Formula & Symmetry & Method & Remark & Maximum zone-center phonon frequency (no LO-TO splitting) [1/cm] \\
\hline
SnCdSeTe & P4mm & r2SCAN & without LO-TO splitting & 140 \\
NbNi2Al3 & P4/mmm & PET-OMat-S (machine-learned potential) & without LO-TO splitting & 346 \\